{"formula": "Cu(111) (clean surface)", "case": "reaction C7H5O2* → C7H5O* + O* at a full inhibitor layer of benzoic acid (bound by PhCOOH → C7H5O2* + ½ H2; 5.4 per nm²), 1.48 nm² cell", "xc": "transition-state theory on rev-vdW-DF2//r2SCAN+rVV10", "remark": "r2SCAN+rVV10 missed its lab check on layers' densities and losses; other bonds change too; the products may lie far above their lowest places; with estimated vibrations", "log10 of the back-reaction rate constant in s⁻¹ at 250 °C": 10.6}
{"formula": "bare TiN(100)", "case": "tricarbonyl(cycloheptatriene)molybdenum adsorbed on a full inhibitor layer of trimethoxy(propyl)silane (bound by Si(nPr)(OMe)3 → SiC5H13O2* + CH3O*; 1.7 per nm²), 1.78 nm² cell", "xc": "optB88-vdW//r2SCAN+rVV10", "remark": "not checked against measurements", "molecular ΔE_ads (negative for binding) [eV]": -1.00}
{"formula": "W(110) (clean surface)", "case": "reaction Mo(cht)(CO)3 → Mo(cht)(CO)2* + CO* (Mo(cht)(CO)3 = tricarbonyl(cycloheptatriene)molybdenum) at a full inhibitor layer of butylphosphonic acid (bound by BuPO3H2 → PC4H10O3* + ½ H2; 5.4 per nm²), 1.48 nm² cell, gas at 10 Pa", "xc": "transition-state theory on optB88-vdW//r2SCAN+rVV10", "remark": "not checked against measurements; a structure isn't fully relaxed; from a constrained structure, not a true saddle; the final products' energy is unknown; with estimated vibrations", "log10 of the net turnover frequency in s⁻¹ at 150 °C, neglecting competing reactions": -98.0, "log10 of the net turnover frequency in s⁻¹ at 250 °C, neglecting competing reactions": -80.1, "log10 of the net turnover frequency in s⁻¹ at 350 °C, neglecting competing reactions": -68.0}
{"formula": "hydroxylated hexagonal La2O3(0001), with 10.0 OH per nm²", "case": "reaction Ru(tmm)(CO)3 → RuC7H6O3* (in which the surface's O-H bond parts; Ru(tmm)(CO)3 = tricarbonyl(trimethylenemethane)ruthenium) at a full inhibitor layer of butanethiol (bound by BuSH + OH* → C4H9S* + H2O; 5.8 per nm²), less one molecule per cell,, 1.20 nm² cell", "xc": "r2SCAN+rVV10", "remark": "not checked against measurements; a higher saddle may lie on the way; an unconfirmed saddle; the slab has a lower form; the surface has many forms, and lower ones may exist", "apparent barrier (transition state vs. separated reactants) [eV]": 1.70, "barrier height measured from the adsorbed state [eV]": 2.33, "increase in TS energy caused by the inhibitor, relative to the uninhibited surface, each at its best site [eV]": 1.88}
{"formula": "Ru(0001) (clean surface)", "case": "reaction Hf(NMe2)4 → C8H23HfN4* + H* (by C-H scission; Hf(NMe2)4 = tetrakis(dimethylamido)hafnium) at a full inhibitor layer of 1,2-ethanedithiol (bound by ethanedithiol → C2H5S2* + ½ H2; 3.2 per nm²), less one molecule per cell,, 1.57 nm² cell", "xc": "optB88-vdW//r2SCAN+rVV10", "remark": "not checked against measurements", "apparent barrier (transition state vs. separated reactants) [eV]": -0.30, "barrier height measured from the adsorbed state [eV]": 0.98, "increase in TS energy caused by the inhibitor, relative to the uninhibited surface, each at its best site [eV]": 2.43, "reaction energy with the products still adsorbed, referenced to the separated reactants [eV]": -0.98}
{"formula": "wurtzite CoO(0001) with 5.7 bridging OH per nm² (a model of cobalt's native oxide), carrying the product of Ru(dmbd)(CO)3 → Ru(dmbd)(CO)2* + CO", "case": "reaction Ru(dmbd)(CO)2* + H2 → Ru(dmbd)(CO)2(H2) (which leaves the surface), 1.40 nm² cell, gas at 10 Pa", "xc": "transition-state theory on rev-vdW-DF2//r2SCAN+rVV10", "remark": "not checked against measurements; its electronic state is in doubt; other bonds change too; this method nearly closes the oxide's gap", "Arrhenius activation energy of the gaseous product's desorption step, 250 °C [eV]": 0.81, "decadic logarithm of the rate constant for release of the gaseous product from the surface in s⁻¹ at 250 °C": 10.3}
{"formula": "amorphous HfO₂ carrying chemisorbed O-Co(C₅H₅)* (from CoCp2 + O-H*, CpH eliminated), 6.7 OH per nm²", "case": "H2 adsorbed, 1.19 nm² cell", "xc": "transition-state theory on r2SCAN+rVV10", "remark": "not checked against measurements; one patch of a glass that a learned potential made; the precursor's own reaction is doubtful; the reference surface relaxed to a lower form", "log10 of the frequency factor for molecular desorption in s⁻¹ at 250 °C": 12.5, "log10(k_des/s⁻¹) for molecular desorption at 150 °C": 12.7, "log10(k_des/s⁻¹) for molecular desorption at 250 °C": 12.7, "log10(k_des/s⁻¹) for molecular desorption at 350 °C": 12.6, "log10(k_des/s⁻¹) for molecular desorption at 450 °C": 12.6}
{"formula": "amorphous SiO₂ film surface with an areal OH density of 4.1/nm²", "case": "reaction O-H* + MoO2Cl2 → O-MoO2Cl* + HCl at a full inhibitor layer of octylphosphonic acid (bound by OctPO3H2 + OH* → PC8H18O3* + H2O; 4.1 per nm²), less one molecule per cell,, 1.45 nm² cell", "xc": "r2SCAN+rVV10", "remark": "one patch of a glass that a learned potential made; the reference layer relaxed to a lower form; the slab has a lower form", "H–Cl distance between the reacting atoms in the transition state [Å]": 1.52, "Mo–O distance between the reacting atoms in the transition state [Å]": 2.09, "O–H distance between the reacting atoms in the transition state [Å]": 1.24, "Mo–Cl distance between the reacting atoms in the transition state [Å]": 2.93}
{"formula": "pristine (110) surface of NiAl", "case": "reaction MoCl5 → MoCl4* + Cl* at a full inhibitor layer of butanethiol (bound by BuSH → C4H9S* + ½ H2; 6.5 per nm²), 0.92 nm² cell, gas at 10 Pa", "xc": "transition-state theory on r2SCAN+rVV10", "remark": "not checked against measurements; a higher saddle may lie on the way; a surface atom is drawn up, over an unknown barrier; an unconfirmed saddle; the adsorbed precursor is ionized, so this holds only at about one per cell; the inhibitors move aside, over an unknown barrier; the product can fall back, so it assumes a further step that takes 1 s; with estimated vibrations", "log10 of the net turnover frequency in s⁻¹ at 250 °C, neglecting competing reactions": -17.4, "log10 of the net turnover frequency in s⁻¹ at 400 °C, neglecting competing reactions": -16.6, "log10 of the net turnover frequency in s⁻¹ at 550 °C, neglecting competing reactions": -16.1}
{"formula": "bare cubic TaN(100), distorted", "case": "HfCl4 adsorbed on a full inhibitor layer of ethanol (bound by EtOH → C2H5O* + ½ H2; 7.8 per nm²), less one molecule per cell,, 1.54 nm² cell, gas at 10 Pa", "xc": "transition-state theory on optB88-vdW//r2SCAN+rVV10", "remark": "not checked against measurements; its electronic state is in doubt; the adsorbed precursor has a lower state, perhaps behind a barrier; the ideal slab's distortion is peculiar to this cell; with estimated vibrations", "log10 θeq of the intact molecule at 250 °C, neglecting reactions": -8.7}
{"formula": "amorphous Si3N4 with 4.3 NH2 and 4.3 NH per nm², carrying the product of Ru(PhEt)(Et-chd) → Ru(PhEt)* + Et-chd", "case": "H2 adsorbed, 1.16 nm² cell", "xc": "rev-vdW-DF2//r2SCAN+rVV10", "remark": "not checked against measurements; includes a rearrangement of the surface; one patch of a glass that a learned potential made; the precursor's own reaction is doubtful; the reference surface relaxed to a lower form; the slab has a lower form", "molecular ΔE_ads (negative for binding) [eV]": 0.06}
{"formula": "F-terminated amorphous Al₂O₃ (7.2 F nm⁻²)", "case": "tricarbonyl(2,3-dimethylbutadiene)ruthenium adsorbed, 1.11 nm² cell, gas at 10 Pa", "xc": "transition-state theory on optB88-vdW//r2SCAN+rVV10", "remark": "not checked against measurements; one patch of a glass that a learned potential made; the slab has a lower form", "log10 θeq of the intact molecule at 250 °C, neglecting reactions": -2.6}
{"formula": "(2×1) oxygen-covered Mo(110) surface (½ ML in threefold sites)", "case": "reaction Hf(NEtMe)4 → Hf(NEtMe)3* + NEtMe* (Hf(NEtMe)4 = tetrakis(ethylmethylamido)hafnium), 1.12 nm² cell", "xc": "r2SCAN+rVV10", "remark": "crowded by its periodic images", "dTS(Hf–N) of the bond cleaved in the reaction [Å]": 2.49, "TS imaginary frequency (lower bound) [cm-1]": 45}
{"formula": "amorphous InGaZnO₄ film surface with an areal OH density of 6.9/nm²", "case": "reaction Mo(PhEt)2 → Mo(PhEt)* + PhEt (Mo(PhEt)2 = bis(ethylbenzene)molybdenum), 1.16 nm² cell", "xc": "r2SCAN+rVV10", "remark": "one patch of a glass that a learned potential made; the slab has a lower form", "bond distance of the new Mo-O bond in the final state [Å]": 1.87}
{"formula": "Cu2O(100) with 5.6 bridging OH per nm² (a model of copper's native oxide), carrying the product of CoCp(CO)2 → C7H4CoO2* + H* (by C-H scission)", "case": "H2 adsorbed, 1.43 nm² cell, gas at 10 Pa", "xc": "transition-state theory on r2SCAN+rVV10", "remark": "not checked against measurements; the precursor's own reaction is doubtful", "log10 θeq of the intact molecule at 250 °C, neglecting reactions": -7.9}
{"formula": "rutile SnO₂(110) terminated by 4.7 terminal and 4.7 bridging OH groups per nm²", "case": "reaction O-[C3H9Si]* + HfCl4 → O-HfCl3* + [C3H9Si]Cl at a full inhibitor layer of (dimethylamino)trimethylsilane (bound by SiMe3(NMe2) + H* → SiC3H9* + C2H7N; 2.3 per nm²), less one molecule per cell,, 1.29 nm² cell, gas at 10 Pa", "xc": "transition-state theory on rev-vdW-DF2//r2SCAN+rVV10", "remark": "not checked against measurements; from a constrained structure, not a true saddle; sensitive to the slab's thickness; with estimated vibrations", "log10 k_fwd (k_fwd in s⁻¹, adsorbed reactant) at 250 °C": -11.4}
{"formula": "bare β-Mo2N(001)", "case": "tetrakis(dimethylamido)hafnium adsorbed, 1.44 nm² cell", "xc": "r2SCAN+rVV10", "remark": "r2SCAN+rVV10's magnetism here may be an artefact; the slab has a lower form", "nearest-neighbour distance from the molecule's Hf to surface N [Å]": 2.29, "nearest-neighbour distance from the molecule's N to surface Mo [Å]": 2.25, "maximum relative elongation of the molecule's Hf–N bonds on adsorption [%]": 9, "total Bader charge of the adsorbed molecule [e]": -0.24}
{"formula": "Co(0001) (clean surface)", "case": "reaction CoCp(CO)2 → Co(CO)2* + C5H5* (CoCp(CO)2 = dicarbonyl(cyclopentadienyl)cobalt), 0.84 nm² cell, gas at 10 Pa", "xc": "transition-state theory on rev-vdW-DF2//r2SCAN+rVV10", "remark": "this method missed its lab check on sticking probabilities; a higher saddle may lie on the way; a lower path may exist; a structure isn't fully relaxed; an unconfirmed saddle; other bonds change too; the product can fall back, so it assumes a further step that takes 1 s; with estimated vibrations", "log10 of the net turnover frequency in s⁻¹ at 150 °C, neglecting competing reactions": 1.9, "log10 of the net turnover frequency in s⁻¹ at 250 °C, neglecting competing reactions": 1.6, "log10 of the net turnover frequency in s⁻¹ at 350 °C, neglecting competing reactions": 1.4, "log10 of the net turnover frequency in s⁻¹ at 450 °C, neglecting competing reactions": 1.3}
{"formula": "native oxide of molybdenum, modeled as amorphous MoO₃ with 4.1 OH per nm²", "case": "reaction RuCp2 → C10H9Ru* + H* (by C-H scission, and then H2O leaves to the gas, taking the surface's OH with it; RuCp2 = bis(cyclopentadienyl)ruthenium), 1.46 nm² cell", "xc": "r2SCAN+rVV10", "remark": "not checked against measurements; a structure isn't fully relaxed; one patch of a glass that a learned potential made", "ΔE_rxn (separated reactants → separated products) [eV]": 0.63}
{"formula": "amorphous Ta₂O₅ film surface with an areal OH density of 4.7/nm²", "case": "reaction C2H5O* + H2O → EtOH + OH* at a full inhibitor layer of ethanol (bound by EtOH + OH* → C2H5O* + H2O; 4.7 per nm²), 1.27 nm² cell, gas at 10 Pa", "xc": "transition-state theory on optB88-vdW//r2SCAN+rVV10", "remark": "r2SCAN+rVV10 missed its lab check on layers' densities and losses; one patch of a glass that a learned potential made; the loss may only thin the layer; the slab has a lower form", "log10 of the net turnover frequency in s⁻¹ at 150 °C, neglecting competing reactions": 0.7, "log10 of the net turnover frequency in s⁻¹ at 250 °C, neglecting competing reactions": 0.9, "log10 of the net turnover frequency in s⁻¹ at 350 °C, neglecting competing reactions": 0.9, "log10 of the net turnover frequency in s⁻¹ at 450 °C, neglecting competing reactions": 0.9}